Calculated properties

Formula, System, Functional, Remark, Result
Y substituting for Hf at the 180° domain wall on (110) in ferroelectric orthorhombic (Pca2_1) Hf0.5Zr0.5O2, "with the tetragonal pattern reversed and the polar layers in register, cations ordered in planes that alternate along c, charge -1, defect at (0, 0, 0) of the non-polar parent's cell, one defect per 74 Å² of wall", r2SCAN on r2SCAN+rVV10 geometries, "not checked against measurements; uncorrected for its images' field, which can attract the wall", E_b to the domain wall (positive if attractive) 0.044 eV; magnitude of the energy change of the defect from one domain to the other 0.001 eV
Y substituting for Al at the 180° domain wall on (10-10) in wurtzite AlN, "IDB* zigzag wall, q = 0, 93 Å² of wall per defect", HSE06 on r2SCAN+rVV10 geometries, not checked against measurements, E_b to the domain wall (positive if attractive) 0.073 eV; magnitude of the energy change of the defect from one domain to the other 0.000 eV
Ta-for-Ti substitution at the (100) 180° domain wall of tetragonal BaTiO3, "film lattice parameters a and b pinned to SrTiO3, defect charge +1, on site (0.5, 0.5, 0.5) of the non-polar prototype cell, one defect in every 65 Å² of wall plane", r2SCAN on r2SCAN+rVV10 geometries, "not checked against measurements; uncorrected for its images' field, which can attract the wall", E_b to the domain wall (positive if attractive) 0.006 eV; magnitude of the energy change of the defect from one domain to the other 0.000 eV
vacancy on the O sublattice at the 180° ferroelectric domain wall on (100) in polar orthorhombic (Pca2₁) Hf0.5Zr0.5O2, "polar layers in register with no change of tetragonal pattern, alternating cation planes normal to c, defect with q = +2 at (0.25, 0.25, 0.25) referred to the non-polar parent cell, O site in 4-fold coordination, domain boundary area of 51 Å² per defect", LDA on r2SCAN+rVV10 geometries, "not checked against measurements; the periodic cell distorts the wall's potential step; the wall slides freely from some places; the fixed cell favours places midway through a step; uncorrected for its images' field, which can attract the wall", E_b to the domain wall (positive if attractive) 0.490 eV
La substituting for Hf at the 180° domain wall on (010) in ferroelectric orthorhombic (Pca2_1) Hf0.5Zr0.5O2, "with the tetragonal pattern reversed and the polar layers in register, which is locally Pbca, cations ordered in planes that alternate along c, at +1% biaxial strain across the polar axis, charge -1, defect at (0, 0, 0) of the non-polar parent's cell, one defect per 53 Å² of wall", r2SCAN on r2SCAN+rVV10 geometries, "not checked against measurements; uncorrected for its images' field, which can attract the wall", E_b to the domain wall (positive if attractive) 0.093 eV; magnitude of the energy change of the defect from one domain to the other 0.000 eV
Y_Hf + V_O complex at the (010)-plane 180° domain wall in Pca2₁ orthorhombic HfO2, "wall: locally Pbca with tetragonal pattern reversed and polar layers in register, charge: +1, defect positions: (0, 0, 0) and (0.25, -0.25, -0.25) in nonpolar parent cell, site: O (CN 3), wall area per complex: 53 Å²", LDA on r2SCAN+rVV10 geometries, "not checked against measurements; uncorrected for its images' field, which can attract the wall", E_b to the domain wall (positive if attractive) 0.004 eV; magnitude of the energy change of the defect from one domain to the other 0.205 eV
N substituting for O at the 180° domain wall on (100) in ferroelectric orthorhombic (Pca2_1) Hf0.5Zr0.5O2, "polar layers in register with no change of tetragonal pattern, alternating cation planes normal to c, defect with q = -1 at (0.25, 0.75, 0.25) referred to the non-polar parent cell, O site in 3-fold coordination, domain boundary area of 51 Å² per defect", r2SCAN+rVV10, "not checked against measurements; the fixed cell favours places midway through a step; uncorrected for its images' field, which can attract the wall", E_b to the domain wall (positive if attractive) -0.056 eV
O in place of N at the 180° domain wall on (21-30) in wurtzite AlN, "an IDB* with a kink every 2½ cells, whose step moves those kinks, charge +1, one defect per 123 Å² of wall", r2SCAN+rVV10, "not checked against measurements; uncorrected for its images' field, which can attract the wall", E_b to the domain wall (positive if attractive) 0.143 eV; magnitude of the energy change of the defect from one domain to the other 0.000 eV